Computed values

bare W(110) versus amorphous Si3N4 with 4.3 NH2 and 4.3 NH per nm², initial uptake of tetrakis(dimethylamido)hafnium after the inhibitor 1-hexyne (100 Pa; a layer with a one-molecule gap in each cell wherever it stays), partial pressure of the precursor: 10 Pa
functional: transition-state theory on optB88-vdW//r²SCAN+rVV10 (no better than guessing on published processes)
remark: r2SCAN+rVV10 missed its lab check on sticking probabilities; first steps on ideal surfaces, not a film's selectivity; one patch of a glass that a learned potential made; the slab has a lower form; this approach missed its lab check on selectivity; uptake on W(110) is rough
log10 of the uptake rate on W(110) over that on Si3N4 (150 °C): -20.9
log10 of the uptake rate on W(110) over that on Si3N4 (250 °C): -17.3
log10 of the uptake rate on W(110) over that on Si3N4 (350 °C): -14.6